compound	symmetry	method	result
Ag1 Cl6 Na1 Zr1	P-31c	r²SCAN+rVV10	hole effective mass in the ab plane 15 m₀; hole eff. mass (c direction) 18 m₀
Br4 Cl2 Rb2 V1	I4/mmm	r²SCAN+U+rVV10	hole effective mass in the ab plane 0.87 m₀; hole eff. mass (c direction) 29 m₀
C26H48N2O4	P-1	r²SCAN+rVV10	hole effective mass at 15° from the b axis 12 m₀
O6 Pd1 Sr2 Ti1	P21/c	r²SCAN	hole effective mass along the b axis 3.4 m₀; effective mass of holes at 4° to the a-axis 3.4 m₀; m* of holes at 4° from the normal to (001) 4.6 m₀